DFT results

crystal  space group  system  functional  remark  result
Zn$_3$InAlO$_6$  R3m  -  hybrid DFT (HSE06)  -  theoretical band gap 3.11 eV
HgOsCl$_6$  C2/c  -  hybrid DFT (HSE06)  -  theoretical band gap 1.86 eV
Hf3Ni2PtZn3  P-62m  -  DFT (r2SCAN)  -  theoretical band gap with spin-orbit coupling 0.00 eV
Ba$_3$Zn$_2$Sn$_2$  C2/m  -  DFT (r2SCAN)  -  colour CIELAB (L*) 73; colour CIELAB (a*) -3; colour CIELAB (b*) 5; colour CIELAB (C*) 6
PdGeTe$_4$  P2/m  -  r²SCAN+rVV10  -  colour CIELAB (L*) 92; colour CIELAB (a*) -1; colour CIELAB (b*) 3; colour CIELAB (C*) 3
Ca$_2$HfWO$_6$  P2$_1$/c  -  r²SCAN+U  -  electrons per atom (filled shells, Hf 5d) 1.8; band centre from the valence band top (filled shells, Hf 5d) -5.22 eV; electrons per atom (filled shells, W 5d) 3.6; band centre from the valence band top (filled shells, W 5d) -4.16 eV; electrons per atom (filled shells, O 2p) 5.1; band centre from the valence band top (filled shells, O 2p) -4.29 eV
Sr$_3$Au$_2$Al$_4$  C2/m  -  DFT (r2SCAN)  -  mean Bader charge (Sr) 1.38 e; mean Bader charge (Au) -2.22 e; mean Bader charge (Al) 0.08 e
Y2Cu4GaGe3  P-4m2  -  DFT (r2SCAN)  -  elastic constant (C11) 178 GPa; elastic constant (C12) 48.0 GPa; elastic constant (C13) 94.5 GPa; elastic constant (C33) 155 GPa; elastic constant (C44) 60.4 GPa; elastic constant (C66) 54.5 GPa
YAu$_2$Te$_3$  C2/m  -  r²SCAN+rVV10  -  band centre from the Fermi level (filled shells, Te 5p) -2.50 eV
C8H8HoNO9  P-1  -  r²SCAN+rVV10  4f levels left out  theoretical band gap 2.96 eV
NbSe$_5$  Cmcm  -  r²SCAN+rVV10  -  resistivity times mean free path along worst axis 370 ×10⁻¹⁶ Ω m²
Tl4CeBi3S8  R-3m  -  r²SCAN+rVV10  -  net magnetic moment 0.00 μB per atom
SbTe$_5$  P2/m  -  r²SCAN+rVV10  -  electrons per atom (filled shells, Te 5p) 4.1; band centre from the Fermi level (filled shells, Te 5p) -3.00 eV
NaLa6OsI12  R-3  189Os nuclear gamma resonance (NGR) spectrum  r²SCAN+rVV10  -  isomer shift against a source of ¹⁸⁹Ir (Os) -3.11 mm/s
YMg$_4$Cu  Pmma  -  DFT (r2SCAN)  -  resistivity times mean free path along worst axis 24.3 ×10⁻¹⁶ Ω m²
AcNpHfO$_6$  P$\bar{3}$1c  -  r²SCAN+U  -  field gradient Vzz (Ac) -1.62 ×10²¹ V/m²; field gradient's asymmetry (Ac) 0.00; field gradient Vzz (Hf) 9.75 ×10²¹ V/m²; field gradient's asymmetry (Hf) 0.00; quadrupole coupling size (Hf) 795 MHz; highest NQR line (Hf) 170 MHz